Simulation summary

[DFT (r2SCAN)] PtRh₃Sr₂ [R3̄m]: ε″ (interband, 0.5 eV) = 56, ε″ (interband, 0.75 eV) = 52, ε″ (interband, 1 eV) = 54, ε″ (interband, 1.25 eV) = 42, ε″ (interband, 1.5 eV) = 35, ε″ (interband, 2 eV) = 16
[DFT (r2SCAN)] As₂LaNiRu [P4/nmm]: ⟨ε_2^inter⟩ (800–2500 nm) = 25
[DFT (r2SCAN)] FeSiZr₂ [Amm2]: largest magnetic moment from the spin density integrated over an atomic sphere = 2.19 μ_B
[DFT (r2SCAN)] BGaO₄Sn [Pnma]: number of electrons in occupied 5p states per Sn atom = 1.2, band center ε_5p − E_VBM of occupied Sn states = -3.08 eV, number of electrons in occupied 2p states per B atom = 1.1, band center ε_2p − E_VBM of occupied B states = -5.80 eV, number of electrons in occupied 2p states per O atom = 4.9, band center ε_2p − E_VBM of occupied O states = -4.23 eV
[DFT (r2SCAN)] Fe₃Ir₅ [Cmmm]: ω_p = 3.20 eV, root-mean-square Fermi velocity = 2.51 ×10⁵ m/s, electrical resistivity times electron MFP = 13.9 ×10⁻¹⁶ Ω m², lowest plasma frequency ω_p = 3.08 eV, largest intraband plasma frequency = 3.35 eV, product of bulk resistivity and mean free path (ρ_0λ) along the optimal axis = 13.3 ×10⁻¹⁶ Ω m²
[r²SCAN+U] NbO₆SrU [P3̄1c]: VB1–VB2 splitting in the spin channel of the VBM = 0.00 eV, energy offset to the valence-band maximum of the other spin channel = 1.37 eV
[DFT (r2SCAN)] Cu₄PdZn [C2/m]: ρλ product along the least favorable axis = 13.6 ×10⁻¹⁶ Ω m²
[DFT (r2SCAN)] zircon GdO₄V: largest magnetic moment from the spin density integrated over an atomic sphere = 6.88 μ_B
[r²SCAN+U shifted to the HSE06 gap] CaFe5O7 [Cmcm]: calculated absorption threshold measured from the band-gap energy = 0.05 eV, direct absorption onset at α = 10 μm⁻¹ = 1.74 eV, α_direct at λ = 589 nm = 8.0 per μm, maximum theoretical PV efficiency for a 0.5-micrometer-thick absorber (direct absorption only) = 26.7 %
[r²SCAN+rVV10] Br₆CsCuY [P1]: calculated lowest direct bandgap = 0.84 eV
[DFT (r2SCAN)] Sc5TiRu6 [Immm]: ε″ (interband, 3 eV) = 17, ε″ (interband, 5 eV) = 14
[DFT (r2SCAN)] LaPd₅Sc₄ [P4/mmm]: number of electrons in occupied 5d states per La atom = 2.2, occupied La 5d band centre relative to E_F = -1.97 eV, number of electrons in occupied 4f states per La atom = 0.2, occupied La 4f band centre relative to E_F = -1.80 eV, number of electrons in occupied 3d states per Sc atom = 1.7, occupied Sc 3d band centre relative to E_F = -2.46 eV
[DFT (r2SCAN)] BCoHfN [P4/nmm]: rigidity modulus = 149 GPa, modulus of elasticity in tension = 379 GPa, Poisson's ratio = 0.27, density = 11 g/cc, bulk modulus (K) = 275 GPa, universal elastic anisotropy index = 0.16
[DFT (r2SCAN)] ScZn₂Zr [P4/mmm]: d(log moment)/d(log volume) = 3.65, bulk modulus (K) = 95.7 GPa
[DFT (r2SCAN)] CuRhVS4 [Imma]: V_zz at the Cu nucleus = -0.61 ×10²¹ V/m², Cu quadrupolar asymmetry parameter η_Q = 0.80, modulus of the copper nuclear quadrupole coupling e²Qq/h = 3.26 MHz, highest-frequency Cu NQR line = 1.80 MHz, V_zz at the Rh nucleus = -2.98 ×10²¹ V/m², Rh quadrupolar asymmetry parameter η_Q = 0.27
[DFT (r2SCAN)] Ca₂CuGa₄Pd₃ [P4̄m2]: V/N = 18.6 Å³ per atom
[DFT (r2SCAN)] La₃Rh₄Zn₄ [Immm]: average net Bader charge per La atom = 1.44 e, average net Bader charge per Rh atom = -1.12 e, average net Bader charge per Zn atom = 0.04 e
[hybrid DFT (HSE06)] Fe₂GeO₄ [I4₁/a]: calculated energy gap = 2.14 eV; vs experiment: Fe2GeO4 (spinel, Fd-3m): optical gap 2.3 eV (single crystal, approximate, optical absorption edge)
[DFT (r2SCAN)] GaO₄Zn₃ [I4̄2m]: real part of the dielectric function at 633 nm = -0.59, imaginary permittivity ε″ at 633 nm = 0.26
[DFT (r2SCAN)] Cu2FeZr3S8 [R-3m]: Bader volume averaged over Cu sites = 14.0 Å^3, Bader volume averaged over Fe sites = 10.9 Å^3, Bader volume averaged over Zr sites = 12.5 Å^3, Bader volume averaged over S sites = 25.0 Å^3
[r²SCAN+rVV10 shifted to the HSE06 gap] C₈H₁₂O₂ [P1̄]: zero-frequency electronic refractive index = 1.60, high-frequency dielectric constant ε_∞ = 2.56, index of refraction at 589 nm = 1.61, optical birefringence (λ → ∞) = 0.071, Δn(589 nm) = 0.075, Abbe value = 70
[r²SCAN+rVV10] Ag₂Cs₂SnTe₄ [Fmm2]: electron effective mass along b = 0.43 m0, electron m* (∥ a) = 0.46 m0, m_e* along c = 0.48 m0
[r²SCAN shifted to the HSE06 gap] Ag₂GdO₄Pr [P3̄m1]: RI at 589 nm (polarization ⊥ c) = 2.19, refractive index at 589 nm for light polarized along c = 2.10
[DFT (r2SCAN)] MnRu₄V₅ [P4/mmm]: elastic modulus c11 = 333 GPa, elastic modulus c12 = 125 GPa, elastic modulus c13 = 126 GPa, elastic modulus c33 = 336 GPa, elastic modulus c44 = 99.1 GPa, elastic modulus c66 = 103 GPa